cubic RuCoAl2 (Fm-3m) by DFT (PBEsol) (remark: doubtful) → D(E) averaged from about 0.2 eV below to about 0.2 eV above EF 0.537 states/eV per atom
monoclinic Au7Cu3 (C2), +3% (100) biaxial strain by DFT (PBE) → ε⊥ (normal to the (100) plane) -4.242 %
MoSSe, freestanding sheet by HSE06@PBE → theoretical VBM–CBM gap 2.3 eV
SbAl2NP2 (I-4m2) by DFT (PBE) → ρ 3.708 g cm⁻³, avg. NN distance rNN 2.227 Å, unit-cell edge length a 3.697 Å, c 16.49 Å, mean bond length between the Sb site and its 4 nearest neighbours 2.652 Å
monoclinic SnWSe4 (P2/m) by rev-vdW-DF2 → atomic volume 24 Å3/atom
Ba2ZrHfO6 (P4/mmm) by r2SCAN0 → theoretical lowest direct bandgap 6.027 eV
TiNbO4 (Cmmm) by DFT (PBEsol) → D(E) averaged from about 0.2 eV below to about 0.2 eV above EF 0.562 states/eV per atom
monoclinic CuFeS2O8 (C2/m) by DFT (PBEsol) → maximum site-projected spin moment 3.849 Bohr magnetons
tetragonal BaZrO3 (I4/mcm), -0.5% uniaxial strain parallel to [001] by DFT (PBEsol) → unit-cell edge length a 5.918 Å, c 8.339 Å, ρ 6.289 g cm⁻³, avg. NN distance rNN 2.245 Å, minimum distance from Ba to its nearest neighbors 2.863 Å, ⟨ε⊥⟩ 0.125 % [lab value: unstrained BaZrO3 (cubic, Pm-3m): density 6.26 g/cm³ (theoretical (X-ray) density)]
orthorhombic NaLiB2F8 (Amm2), +1% (010) biaxial strain by HSE06@PBE → theoretical VBM–CBM gap 10.4 eV
trigonal LaAgOSe (P3m1) by hybrid DFT (HSE06) → theoretical VBM–CBM gap 0.9 eV
rhombohedral Al2PSb (R3m) by DFT (PBE) → lowest Γ-point phonon frequency excluding acoustic modes (imaginary reported as negative) 77.52 1/cm